compound & symmetry & theory & remark & energy of formation [eV per atom] \\
\hline
Sn3Ge2Se10 & C2/m & PET-OMat-S (machine-learned potential) & doubtful: it includes the strain energy of another functional's geometry & -0.23 \\
Ag4In4TeSe7 & P1, No. 1 & MACE-MPA-0 (machine-learned potential) & - & -0.39 \\
HfZrTiNi & I4/mmm & r²SCAN & - & -0.17 \\
Sc6Zn2Cd3Si & Amm2, No. 38 & LDA & doubtful: it includes the strain energy of another functional's geometry & -0.42 \\